* ordered Mg₀.₅Zn₀.₅Te (space group Pmn2₁), valence-band holes: r2SCAN + spin-orbit coupling Seebeck coefficient (1e+18 cm⁻³ doping, 300 K) 483 μV K⁻¹, Seebeck coefficient (1e+19 cm⁻³ doping, 300 K) 292 μV K⁻¹, Seebeck coefficient (1e+20 cm⁻³ doping, 300 K) 130 μV K⁻¹, Seebeck coefficient (1e+21 cm⁻³ doping, 300 K) 34 μV K⁻¹
* Cu₂Cr₃TiS₈ (space group R-3m): r2SCAN root-mean-square displacement of Cu along one axis at 298 K 0.093 Å, root-mean-square displacement of Cr along one axis at 298 K 0.080 Å, root-mean-square displacement of Ti along one axis at 298 K 0.108 Å, root-mean-square displacement of S along one axis at 298 K 0.082 Å
* SrScIrO₆ (space group P312), temperature: 600 K: r2SCAN lattice thermal conductivity along the a axis 1.8 W m-1 K-1, κL along b 1.8 W m-1 K-1, c-axis phonon thermal conductivity kph 1.3 W m-1 K-1
* Sr₃MnSb₂O₉ (space group P-3m1): r2SCAN+U (remark: has imaginary modes) maximum imaginary frequency in the phonon spectrum (given as negative) -154 cm⁻¹
* GeAsS (space group Pnna), temperature: 600 K: r2SCAN+rVV10 lattice component of thermal conductivity (κl) 2.5 W m-1 K-1, isotopically pure lattice thermal conductivity 2.5 W m-1 K-1, lattice contribution to the thermal conductivity with 100 nm grains 1.7 W m-1 K-1, thermal diffusivity due to phonons 1.5 mm²/s, volumetric specific heat at constant volume 1.67 MJ/(m³ K), anharmonic phonon line width in % of frequency (heat-capacity-weighted average) 2.2
* Ni₃B₇O₁₃I (space group F-43c): r2SCAN+U root-mean-square displacement of Ni along one axis at 298 K 0.102 Å, root-mean-square displacement of B along one axis at 298 K 0.063 Å, root-mean-square displacement of O along one axis at 298 K 0.062 Å, root-mean-square displacement of I along one axis at 298 K 0.111 Å
* BaAgInSe₃ (space group P2₁/m): HSE06 + spin-orbit coupling intrinsic charge-carrier density (ni, 900 K) 1.3e+16 per cm³
* SrSn(PO₄)₂ (space group C2/c), temperature: 600 K: r2SCAN phonon frequency at which cumulative κ_lat reaches 50% of the total 58 cm⁻¹, phonon frequency at which cumulative κ_lat reaches 90% of the total 338 cm⁻¹
* Ba₄SbPO (space group I4mm): r2SCAN+rVV10 and r2SCAN Raman shift of the strongest line 79 cm⁻¹, % of total integrated Raman intensity in the dominant peak 35, Raman efficiency dS/dΩ of the most intense line 830 ×10⁻⁹ per cm per sr, total Raman scattering efficiency 2400 ×10⁻⁹ per cm per sr, average electronic contribution to the dielectric constant 7.56
* Cs₂Ni₃Se₄ (space group Fmmm), mobile electrons: r2SCAN + spin-orbit coupling (remark: The undoped crystal's own electrons and holes change the coefficient by 10 μV/K or more up to 10¹⁸ per cm³ at 600 K and up to 10¹⁹ at 900 K, and the second set's often at heavier doping and lower temperature too. Those values hang on the gap, and on giving electrons and holes the same relaxation time. r2SCAN usually makes a gap too narrow. HSE06 gives these bands a gap of 1.93 eV) Seebeck coefficient (1e+18 cm⁻³ doping, 300 K) -669 μV K⁻¹, Seebeck coefficient (1e+19 cm⁻³ doping, 300 K) -471 μV K⁻¹, Seebeck coefficient (1e+20 cm⁻³ doping, 300 K) -280 μV K⁻¹, Seebeck coefficient (1e+21 cm⁻³ doping, 300 K) -108 μV K⁻¹
* Cr2ReO6 (space group P42/mnm), at 600 K: r2SCAN+U intragranular κ_lat along the a axis (grain size 100 nm) 8.8 W m-1 K-1, intragrain lattice thermal conductivity along b for a grain size of 100 nm 8.8 W m-1 K-1, c-axis lattice thermal conductivity of a single 100 nm grain 9.8 W m-1 K-1
* Na₃Al(HPO₄)(PO₄)(OH) (space group C2/m): r2SCAN constant-volume specific heat (Cv, 298 K) 0.879 J g⁻¹ K⁻¹
* paraelectric Sn₂P₂S₆, mobile electrons: r2SCAN + spin-orbit coupling Seebeck coefficient (1e+18 cm⁻³ doping, 300 K) -511 μV K⁻¹, Seebeck coefficient (1e+19 cm⁻³ doping, 300 K) -313 μV K⁻¹, Seebeck coefficient (1e+20 cm⁻³ doping, 300 K) -126 μV K⁻¹, Seebeck coefficient (1e+21 cm⁻³ doping, 300 K) -32 μV K⁻¹
* Ag₂MgSnS₄ (space group I-4), mobile electrons: r2SCAN + spin-orbit coupling Seebeck coefficient (1e+18 cm⁻³ doping, 300 K) -295 μV K⁻¹, Seebeck coefficient (1e+19 cm⁻³ doping, 300 K) -123 μV K⁻¹, Seebeck coefficient (1e+20 cm⁻³ doping, 300 K) -34 μV K⁻¹
* NaInCr2O8·2H2O (space group C2/m), holes: r2SCAN + spin-orbit coupling max. power factor/τ (T = 300 K) 13 ×10¹⁰ W/(m K² s), max. power factor/τ (T = 600 K) 25 ×10¹⁰ W/(m K² s), max. power factor/τ (T = 900 K) 29 ×10¹⁰ W/(m K² s)
* Fe3Ge (space group Pm-3m): r2SCAN highest phonon frequency ω_max 309 cm⁻¹, phonon band center 200 cm⁻¹, Debye temp. (from avg. phonon frequency) 384 K, largest frequency gap in the phonon band structure 0 cm⁻¹, ZPE 37.2 meV per atom, constant-volume specific heat (Cv, 298 K) 0.383 J g⁻¹ K⁻¹